DFT results

r2SCAN on r2SCAN+rVV10 geometries gives an F atom (bonded to C; F-C 1.31 Å; one of 2 alike) of intact adsorbed hexafluoroacetylacetone (enol) on monoclinic HfO2(001) after fluorination, with 7.6 F atoms/nm² in bridge sites (at a coverage of 0.95/nm²) (remark: one of several forms of this termination; the surface is metastable, as it has a lower form; at best metastable, as a reacted form is lower) a Bader charge of F (ground state) of -0.65 e, a Bader charge of F (with the core hole, counting its charge) of 0.07 e and an adsorbate's gain of Bader electrons with the core hole (which overstates the charge transfer) of 0.12.
r2SCAN on r2SCAN+rVV10 geometries predicts that an F atom (bonded to B, and to Zr of the surface; one of 2 alike) of intact adsorbed BF3 on clean monoclinic ZrO2(-111) slab (at a coverage of 0.75/nm²) has a Bader charge of F (ground state) of -0.83 e, a Bader charge of F (with the core hole, counting its charge) of -0.03 e, an adsorbate's gain of Bader electrons with the core hole (which overstates the charge transfer) of 0.17 and a range of the initial-state F 1s shifts over the like atoms (highest less lowest) of 0.14 eV.
r2SCAN meta-GGA gives an added fluorine atom in amorphous Ru80P20 (one simulation box, in the deepest energy well, surrounded by Ru at 2.17, 2.25, 2.45 and 2.47 Å) (remark: a most stable site has a host atom moved to another place, and a lower one may have been missed; a learned potential made the glass) a Bader charge of F of -0.72 e, a rough partial volume of F of 13.1 Å³ and a largest displacement of a host atom (one of Ru) of 2.39 Å.
r2SCAN on r2SCAN+rVV10 geometries gives an F atom (bonded to Ta, and to Mo of the surface; one of 3 alike) of intact adsorbed TaF5 on clean (110) surface of molybdenum (at a coverage of 0.89/nm²) (remark: partly dissociated, with a bond stretched by over 18%) a Bader charge of F (ground state) of -0.71 e, a Bader charge of F (with the core hole, counting its charge) of -0.04 e, an adsorbate's gain of Bader electrons with the core hole (which overstates the charge transfer) of 0.63 and a range of the initial-state F 1s shifts over the like atoms (highest less lowest) of 0.31 eV.
r2SCAN meta-GGA gives an added fluorine atom in amorphous Ta50Si20N30 (one simulation box, in the deepest energy well, surrounded by Ta at 2.15, 2.27, 2.28 and 2.45 Å) (remark: a most stable site has a host atom moved to another place, and a lower one may have been missed; a learned potential made the glass) a Bader charge of F of -0.82 e, a rough partial volume of F of 6.2 Å³ and a largest displacement of a host atom (one of N) of 2.75 Å.
r2SCAN meta-GGA predicts that an added fluorine atom in amorphous Ru70Ta30 (in one cell, at the highest saddle of the easiest endless path, with nearby atoms Ru 2.06, Ta 2.07, Ru 2.17, Ta 2.61 Å away) (remark: a learned potential made the glass) has a Bader charge of F of -0.78 e, a rough partial volume of F of 9.8 Å³ and a largest displacement of a host atom (one of Ta) of 0.49 Å.
r2SCAN on r2SCAN+rVV10 geometries predicts that an F atom (bonded to Al of the surface; the higher in binding energy of 2 such) of reacted hexafluorobutadiene (split into 3 × F (on Al) and C4F3 (on Al and N)) on bare AlN(10-10) (coverage 1.08 per nm²) (remark: other products may be lower) has a Bader charge of F (ground state) of -0.86 e, a Bader charge of F (with the core hole, counting its charge) of -0.01 e and an adsorbate's gain of Bader electrons with the core hole (which overstates the charge transfer) of 0.16.
r2SCAN meta-GGA gives a defect pair of Ca on the Ga site and F on the O site in beta-Ga2O3 (charge 0, on the O site with 3 Ga at 1.84 to 1.94 Å and the Ga site with 6 O at 1.94 to 2.07 Å, atom: F with 2 Ga at 1.91 to 2.15 Å and 1 Ca at 2.25 Å, part of the defect) a Bader charge of F (ground state) of -0.80 e.